Computed values

## monoclinic ZrO2 (P21/c), Zr self-interstitial, net spin 1 μB at charge +1 and 0 μB at charge 0
HISS results
mass-weighted displacement ΔQ between the charge states (+1/0): 1.96 amu^½ Å
largest displacement of an atom between the charge states (+1/0): 0.15 Å

## Hf(NH3)I(ads) → HfI(ads) + NH3(ads) on mixed-terminated (Hf/N) HfN(100)
rev-vdW-DF2 results
remark: the saddle is mainly another motion than the bond's breaking
Hf-N distance in the transition state (breaking bond): 2.40 Å
magnitude of the transition state's imaginary frequency (rigid slab): 20 cm-1
net Bader charge on the adsorbate in the transition state: 0.21 e
zero-point correction to the forward barrier: -0.01 eV